First-principles data

Within r²SCAN molecular dynamics, one impact of a neutral 50 eV Ar atom on F-passivated 2×1 Si(100) surface with each dimer atom capped by a single F (incident at 75° from the normal, on a line that passes 0.63 Å from F 1.5 Å above the top and 1.83 Å from F 1.5 Å above the top, slab at 0 K, depths below the host's highest atom, negative above it) (remark: one trajectory, not a mean) is found to have a projectile kinetic energy Ek at time 142.5 fs of 22.32 eV.
Within r²SCAN molecular dynamics, one impact of a neutral 5 eV O atom on bare TiN(100) (incident along the normal, aimed at a point 0.1 Å from the highest Ti atom, on a line that passes 0.10 Å from Ti 0.2 Å below the top and 0.10 Å from N 2.2 Å below the top, slab at 0 K, depths below the host's highest atom, negative above it) (remark: the total energy wasn't well conserved; one trajectory, not a mean) is found to have a projectile kinetic energy Ek at time 1.1 fs of 5.33 eV, a projectile kinetic energy Ek at time 8.7 fs of 6.46 eV, a projectile kinetic energy Ek at time 15.4 fs of 8.60 eV, a projectile kinetic energy Ek at time 22.5 fs of 0.02 eV, a projectile kinetic energy Ek at time 25.3 fs of 4.13 eV and a projectile kinetic energy Ek at time 33.6 fs of 4.66 eV.